Simulation summary

At the r²SCAN level, an O atom (bonded to 1 In and 2 Zn at 1.87 to 2.00 Å) in indium zinc oxide (amorphous, 1 In per 1 Zn) (quenched sample no. 1, free of defects) (remark: such values missed their lab check; a learned potential made the glass) shows a ¹⁷O QCC (C_Q) of 4.29 MHz and an asymmetry ηQ of the quadrupole coupling tensor of 0.54.
At the LAK on r2SCAN geometries level, an O atom (bonded to 4 In; 2.81 Å from the defect) at an O vacancy holding two H (charge +2; as one H on metal and a hydroxyl; the missing O was bonded to 4 In; nearest metals In at 1.9 Å, In at 2.2 Å, In at 2.3 Å, In at 2.5 Å and In at 3.7 Å) in In₂O₃ in the amorphous state (remark: such values missed their lab check; a learned potential made the glass) shows a ¹⁷O QCC (C_Q) of 2.02 MHz.
At the HSE06 on r2SCAN geometries level, an O atom (bonded to 1 In and 3 Zn; 3.80 Å from the defect) at an O vacancy holding one H (charge +1; as H on metal; the missing O was bonded to 2 In and 1 Zn; nearest metals In at 1.8 Å, Zn at 1.9 Å, In at 2.1 Å, In at 3.3 Å and Zn at 3.4 Å) in non-crystalline In–Ga–Zn oxide with [In]:[Ga]:[Zn] = 3:1:1 (remark: such values missed their lab check; a learned potential made the glass; includes a lasting rearrangement of the glass; the sign means little, as η is near 1) shows a ¹⁷O QCC (C_Q) of 2.72 MHz.
At the LAK on r2SCAN geometries level, an O atom (bonded to 1 In, 2 Ga and 1 Zn; 2.97 Å from the defect) at an O vacancy (charge +2; the missing O was bonded to 1 In and 3 Zn; nearest metals In at 1.6 Å, Zn at 2.5 Å, Zn at 2.5 Å, Zn at 2.7 Å and Ga at 3.0 Å) in non-crystalline In–Ga–Zn oxide with [In]:[Ga]:[Zn] = 1:1:4 (remark: such values missed their lab check; a learned potential made the glass; the sign means little, as η is near 1) shows a ¹⁷O QCC (C_Q) of -2.14 MHz.
According to LAK on r2SCAN geometries, an O atom (bonded to 3 In at 2.04 to 2.59 Å) in amorphous InGaZnO₄ generated with a cooling rate of 3 K/ps (quenched sample no. 1, free of defects) (remark: such values missed their lab check; a learned potential made the glass) has a ¹⁷O QCC (C_Q) of 4.72 MHz.
According to r²SCAN, an O atom (bonded to 2 In, 1 Ga and 1 Zn at 1.90 to 2.31 Å) in non-crystalline In–Ga–Zn oxide with [In]:[Ga]:[Zn] = 4:2:3 (quenched sample no. 5, free of defects) (remark: such values missed their lab check; a learned potential made the glass) has a ¹⁷O QCC (C_Q) of 1.86 MHz and an asymmetry ηQ of the quadrupole coupling tensor of 0.89.
According to HSE06 on r2SCAN geometries, an O atom (bonded to 3 In and 1 Zn; to 2 In and 1 Zn without the defect; 2.76 Å from the defect) at an O vacancy holding one H (charge +1; as H on metal; the missing O was bonded to 2 In and 2 Zn; nearest metals Zn at 2.0 Å, Zn at 2.1 Å, In at 2.1 Å, In at 2.4 Å and Zn at 3.4 Å) in indium zinc oxide (amorphous, 1 In per 2 Zn) (remark: such values missed their lab check; a learned potential made the glass) has a ¹⁷O QCC (C_Q) of 3.69 MHz.
At the r²SCAN level, an O atom (bonded to 1 In, 1 Ga and 3 Zn; to 1 In, 1 Ga and 2 Zn without the defect; 2.91 Å from the defect) at an O vacancy (charge 0; the missing O was bonded to 1 In, 1 Ga and 2 Zn; nearest metals Ga at 1.7 Å, Zn at 1.7 Å, In at 1.8 Å, Zn at 2.3 Å and In at 3.4 Å) in amorphous In-Ga-Zn oxide (In:Ga:Zn = 1:1:2) (remark: such values missed their lab check; a learned potential made the glass) shows a ¹⁷O QCC (C_Q) of -1.16 MHz and an asymmetry ηQ of the quadrupole coupling tensor of 0.62.
At the LAK on r2SCAN geometries level, an O atom (bonded to 3 Ga at 1.85 to 1.93 Å) (the lower in coupling of 2 such) in Ga₂O₃ in the amorphous state (quenched sample no. 3, free of defects) (remark: such values missed their lab check; a learned potential made the glass) shows a ¹⁷O QCC (C_Q) of 5.19 MHz.
According to r²SCAN, an O atom (bonded to 2 In, 1 Ga and 1 Zn at 1.94 to 2.24 Å) in non-crystalline In–Ga–Zn oxide with [In]:[Ga]:[Zn] = 2:1:3 (quenched sample no. 2, free of defects) (remark: such values missed their lab check; a learned potential made the glass) has a ¹⁷O QCC (C_Q) of 2.61 MHz and an asymmetry ηQ of the quadrupole coupling tensor of 0.47.
At the r²SCAN level, an O atom (bonded to 1 Ga and 2 Zn at 1.81 to 1.92 Å) in non-crystalline In–Ga–Zn oxide with [In]:[Ga]:[Zn] = 1:3:2 (quenched sample no. 5, free of defects) (remark: such values missed their lab check; a learned potential made the glass) shows a ¹⁷O QCC (C_Q) of 3.77 MHz and an asymmetry ηQ of the quadrupole coupling tensor of 0.68.
According to r²SCAN, an O atom (bonded to 1 In and 3 Zn; 2.95 Å from the defect) at an O vacancy (charge 0; the missing O was bonded to 2 In and 2 Zn; nearest metals In at 1.7 Å, Zn at 2.2 Å, In at 2.4 Å, Zn at 2.6 Å and Zn at 3.3 Å) in amorphous In-Zn oxide (In:Zn = 2:1) (remark: such values missed their lab check; a learned potential made the glass; the sign means little, as η is near 1) has a ¹⁷O QCC (C_Q) of -0.82 MHz and an asymmetry ηQ of the quadrupole coupling tensor of 0.93.
According to HSE06 on r2SCAN geometries, an O atom (bonded to 2 In, 1 Ga and 1 Zn; 3.94 Å from the defect) at an O vacancy (charge +2; the missing O was bonded to 1 In and 2 Ga; nearest metals In at 2.0 Å, Ga at 2.6 Å, Ga at 2.7 Å, Zn at 3.1 Å and Zn at 3.3 Å) in non-crystalline In–Ga–Zn oxide with [In]:[Ga]:[Zn] = 2:1:1 (remark: such values missed their lab check; a learned potential made the glass) has a ¹⁷O QCC (C_Q) of 2.07 MHz.
At the LAK on r2SCAN geometries level, an O atom (bonded to 2 In and 1 Ga; 3.49 Å from the defect) at interstitial H (charge -1; as H on metal; nearest metals Ga at 1.7 Å, Ga at 2.2 Å, In at 2.3 Å, In at 2.9 Å and Ga at 3.1 Å) in indium gallium oxide (amorphous, 1 In per 1 Ga) (remark: such values missed their lab check; a learned potential made the glass; usually not the lowest form at this charge; includes a lasting rearrangement of the glass) shows a ¹⁷O QCC (C_Q) of 4.00 MHz.
At the r²SCAN level, an O atom (bonded to 1 In, 1 Ga and 1 Zn; 2.87 Å from the defect) at an O vacancy (charge +2; the missing O was bonded to 1 In and 3 Zn; nearest metals Zn at 2.2 Å, In at 2.3 Å, Zn at 2.5 Å, Zn at 2.5 Å and Zn at 3.4 Å) in non-crystalline In–Ga–Zn oxide with [In]:[Ga]:[Zn] = 3:1:2 (remark: such values missed their lab check; a learned potential made the glass) shows a ¹⁷O QCC (C_Q) of 5.64 MHz and an asymmetry ηQ of the quadrupole coupling tensor of 0.54.
At the HSE06 on r2SCAN geometries level, an O atom (bonded to 4 In; 3.29 Å from the defect) at an O vacancy (charge 0; the missing O was bonded to 4 In; nearest metals In at 1.9 Å, In at 2.1 Å, In at 2.3 Å, In at 2.3 Å and In at 3.4 Å) in amorphous In-Ga-Zn oxide (In:Ga:Zn = 10:1:1) (remark: such values missed their lab check; a learned potential made the glass) shows a ¹⁷O QCC (C_Q) of -1.63 MHz.